Calculated properties

amorphous SiO2/HfO2 stack with a layer of phosphorus oxide
functional: DFT-r2SCAN
remark: a learned potential made the glass
excess energy per cation over the crystalline oxide: -0.727 eV